Calculated properties

DFT (r2SCAN) predicts that MoP (molybdenum phosphide) [P-6m2] has a centre of the filled Mo d states of -3.35 eV.